Formula	System	Functional	Remark	Result
Si(001)-2x1 with a chemisorbed Cl layer	band of the Si-Cl stretch of Cl bonded to Si (one mode per cell) at the reacting site before the step H(g) + Cl* → HCl(g) (at a surface Si atom), 2.4 nm² supercell	GGA-PBEsol	not checked against measurements	IR intensity per cell with the field normal to the surface 11 km/mol
hydroxylated (1̄11) face of monoclinic-phase HfO₂ with singly coordinated OH at 2.3 nm⁻² and bridging OH at 2.3 nm⁻²	band of the symmetric C-H stretch of CH3 bonded to Si (the higher in wavenumber of 2 such; one mode per cell) at the reacting site after the step O-H* + SiMe2(NMe2)2 → O-SiMe2(NMe2)* + HNMe2, 1.3 nm² supercell	rev-vdW-DF2	not checked against measurements; the product may have lower forms	IR intensity per cell with the field normal to the surface 4.4 km/mol
SiO₂ (amorphous, surface OH: 4.1 nm⁻²)	band of the torsion of OH bonded to Si (the lower in wavenumber of 2 such; one mode per cell) at the reacting site after the step O-H* + SiMe3(NMe2) → O-SiMe2(NMe2)* + CH4, 1.5 nm² supercell	GGA-PBEsol	not checked against measurements; one small patch, and a learned potential made the glass; the product may have lower forms	IR intensity per cell with the field normal to the surface 5.2 km/mol
a-Si₃N₄ with NH₂ and NH surface densities of 4.3 and 4.3 nm⁻²	band of the bend of NH bonded to two Si (the highest in wavenumber of 3 such; one mode per cell), 1.2 nm² supercell	GGA-PBEsol	not checked against measurements; one small patch, and a learned potential made the glass; rough, from few k-points	sum of the two in-plane components of the infrared intensity per cell 340 km/mol
(2×1)-reconstructed Si₀.₅Ge₀.₅(100) surface with each dimer atom capped by a single H	band of the Ge-H stretch of GeH bonded to three Si (one mode per cell) at the reacting site after the step Si-H* + MoO2Cl2 → Si-MoO2Cl* + HCl, 1.2 nm² supercell	r²SCAN+rVV10	not checked against measurements; this method's intensities are noisy on Si and Ge, and weak ones by twofold or more; one random arrangement of the alloy; the product may have lower forms	IR intensity per cell with the field normal to the surface 12 km/mol
OH/H-terminated Ge(100)-(2×1) (one of each per dimer, all OH on the same side of the dimer row)	band of the O-H stretch of OH bonded to Ge (the lower in wavenumber of 2 such; one mode per cell) at the reacting site after the step O-H* + HfCl4 → O-HfCl3* + HCl, 1.3 nm² supercell	rev-vdW-DF2	not checked against measurements; the product may have lower forms	IR intensity per cell with the field normal to the surface 6.6 km/mol
hydroxylated α-Al2O3(0001), with 15.3 bridging OH per nm²	band of the bend of OH bonded to two Al and Hf (the higher in wavenumber of 2 such; 2 modes per cell) at the reacting site after the step O-H* + HfCl4 → O-HfCl3* + HCl, 1.4 nm² cell	GGA-PBEsol	not checked against measurements; the product may have lower forms	IR intensity per cell with the field normal to the surface 97 km/mol